Computed values

KGa(CN<sub>2</sub>)<sub>2</sub> [No. 12] was studied in r2SCAN meta-GGA, where its magnetic moment equals 0.00 μB/atom.
Within r2SCAN meta-GGA, ThHfN<sub>2</sub> [No. 62] is found to have a magnetic moment of 0.00 μB/atom.